Simulation summary

Sn<sub>2</sub>(BO<sub>3</sub>)Br (P321, no. 150), gap: HSE06, wavelength: 589, thickness: 500 by r²SCAN+rVV10 with independent particles and HSE06's gap, where absorption reaches 1 per μm (remark: by direct transitions alone, 0.23 eV above the indirect gap) => E(α = 1 μm⁻¹) 3.50 eV
SrSnSeS (P4mm, no. 99), gap: own, wavelength: 589, thickness: 500 by r²SCAN with independent particles and r²SCAN+rVV10's gap, where absorption reaches 1 per μm => E(α = 1 μm⁻¹) 0.32 eV
Rb<sub>2</sub>SnO<sub>2</sub> (P2<sub>1</sub>2<sub>1</sub>2<sub>1</sub>, no. 19) by r²SCAN+rVV10 with independent particles and HSE06's gap, where absorption reaches 1 per μm => E(α = 1 μm⁻¹) 3.08 eV
K<sub>2</sub>PdC<sub>2</sub> (Immm, no. 71), gap: HSE06, wavelength: 589, thickness: 500 by r²SCAN with independent particles and HSE06's gap, where absorption reaches 1 per μm => E(α = 1 μm⁻¹) 2.11 eV
silicon diiodide (Pnma, no. 62) by an independent-particle absorption spectrum (r²SCAN, shifted to HSE06's gap) (remark: by direct transitions alone, 0.08 eV above the indirect gap) => E(α = 1 μm⁻¹) 1.82 eV
tetragonal SrTiO3 (I4/mcm) by r²SCAN with independent particles and HSE06's gap, where absorption reaches 1 per μm (remark: 0.34 eV above the gap) => E(α = 1 μm⁻¹) 3.72 eV
magnesium indium selenide (R-3m, no. 166) by r²SCAN+rVV10 with independent particles and HSE06's gap, where absorption reaches 1 per μm (remark: 0.63 eV above the gap) => E(α = 1 μm⁻¹) 1.92 eV
tin monosulfide (Pnma, no. 62) by r²SCAN with independent particles and G0W0's gap, where absorption reaches 1 per μm (remark: by direct transitions alone, 0.24 eV above the indirect gap) => E(α = 1 μm⁻¹) 1.31 eV